First-principles data

KGe2H3O5 [P1]
functional: GGA-PBEsol
bulk modulus B: 39 GPa

tetragonal ordered BeSn0.5Ge0.5P2 [I-4, No. 82]
functional: PET-OMAD-S (machine-learned potential)
bulk modulus B: 80 GPa

orthorhombic ordered AlAs0.4Sb0.6 [Imm2, No. 44]
functional: GGA-PBEsol
bulk modulus B: 60 GPa

orthorhombic Au3Ru [Cmmm, No. 65]
functional: HSE
bulk modulus B: 187 GPa

monoclinic ordered Na2Al0.5In0.5I3 [C2/m, No. 12]
functional: PET-OMat-S (machine-learned potential)
bulk modulus B: 14 GPa

Rb4BeAs2 [R-3m]
functional: GGA-PBEsol
bulk modulus B: 15 GPa

monoclinic ordered Cs1.5Rb0.5AgBi [Pm, No. 6]
functional: PET-OMat-S+D3(BJ) (machine-learned potential)
bulk modulus B: 13 GPa

trigonal B6P2AsSb3 [P3m1, No. 156]
functional: SevenNet-l3i5 (machine-learned potential)
bulk modulus B: 109 GPa

cubic PdYLiSi [F-43m, No. 216]
functional: PET-OMat-S (machine-learned potential)
bulk modulus B: 96 GPa

monoclinic ordered Cs0.5K0.5BiO2 [C2, No. 5]
functional: GGA-PBEsol
bulk modulus B: 22 GPa

InGaSe2 [R3m]
functional: GGA-PBEsol
bulk modulus B: 53 GPa

cubic B4As3P [P-43m, No. 215]
functional: GGA-PBEsol
bulk modulus B: 148 GPa